Calculated properties

[r2SCAN's bands fitted to HSE06's (with spin-orbit coupling)] rhombohedral PbSnGe2Te4 (space group R3m), temperature: 600, bands: hse06, carriers: electrons, doping: 19: HSE06 band gap of the underlying bands, including spin–orbit coupling = 0.45 eV
[r2SCAN meta-GGA] cubic Ni2FeO4 (space group Fd-3m), (100) facet: E_surf = 1.32 J m-2
[HSE06 hybrid DFT] monoclinic Na2LaAg(BO3)2 (space group P2_1/c): calculated smallest direct gap = 4.00 eV, ρ = 4.38 g/cm^3, energy above the lowest-energy combination of other phases = 16 meV/atom
[r2SCAN+U] AgNbWO6 (space group F-43m): calculated E_gap = 1.42 eV
[DFT (PBEsol)] Ac2InGe2 (space group P4/mbm), (110) surface: E_surf = 0.88 J m-2
[r2SCAN meta-GGA] triclinic Ag3HgVO4 (space group P1): elastic shear modulus = 19 GPa, modulus of elasticity = 53 GPa
[r2SCAN+rVV10] YAlSe2S (space group Pnma): ρ = 4.83 g/cm^3, energy above the lowest-energy combination of other phases = 35 meV/atom, cohesive energy = 4.96 eV atom⁻¹
[r2SCAN+rVV10] tetragonal CaHf3S6 (space group I4_1/amd): net spin moment = 0.00 μ_B/atom
[r2SCAN+rVV10] monoclinic CsSbAs (space group C2/m), temperature: 300: maximum directional lattice thermal conductivity at 300 K from the Boltzmann transport equation with r2SCAN = 1.52 W/m-K, isotope-pure κ_ph at T = 300 K, averaged over directions (BTE, r2SCAN) = 0.90 W/m-K, four-phonon scattering rate of heat-carrying phonons normalized to their total rate at 300 K (Boltzmann equation, r2SCAN functional) = 19.2 %, phonon MFP at 50% of cumulative κ_L at 300 K from the Boltzmann transport equation with r2SCAN = 6.3 nm, r2SCAN-BTE κ_l ∥ a at 300 K = 0.47 W/m-K, lattice contribution to the thermal conductivity along b at 300 K (Boltzmann transport, r2SCAN meta-GGA) = 1.52 W/m-K
[r2SCANh, of the electrons alone, at long wavelengths] rhombohedral ScNb3O6 (space group R-3c): optical birefringence = 1.149, index of refraction (n) = 2.977
[r2SCAN+U] K2Ni2O3 (space group I213): average volume per atom = 19.4 Å³ per atom
[DD-r2SCANH with spin-orbit coupling] rhombohedral LiSbP2S6 (space group R3): calculated E_gap = 2.56 eV
[r2SCAN, averaged at 300 K, over all directions] Ag2ZnSiO4 (space group C2221): mean hole effective mass m_h* = 4.00 m_e
[r2SCAN+rVV10] monoclinic SbAsO4 (space group P2_1/m): calculated E_gap = 3.86 eV
[r2SCAN+rVV10] rhombohedral ordered AlSb0.8P0.2 (space group R3m), (11-26) facet (remark: perhaps lowered by a distortion): E_surf = 0.94 J m-2
[r2SCAN meta-GGA] cubic Nb6IrAl (space group Pm-3): calculated E_gap = 0.00 eV